Q: What does HSE06 ΔSCF on r2SCAN+rVV10 geometries give for a surface Hf atom (bonded to 6 O, and to F of the adsorbate; 1.6 Å below the adsorbate-free surface's top heavy atom) beside intact adsorbed SiF2 on HfO₂(1̄11) (monoclinic, hydroxylated, 2.3 terminal OH nm⁻² + 2.3 bridging OH nm⁻²) (adsorption density 0.76 nm⁻²) (remark: its lab check passed, but had no case like this; less sure for a transition metal in a compound)?
A: The XPS chemical shift of Hf 4f7/2 from the substrate component is 0.45 eV.